Computed values

LaFeRuGe2 (I-4m2) by r2SCAN+SOC → orbital moments (spins along [1 0 0.02], Fe) 0.085 μB, orbital moments (spins along [1 0 0.02], Ru) 0.005 μB, orbital moments (spins along b, Fe) 0.083 μB, orbital moments (spins along b, Ru) 0.006 μB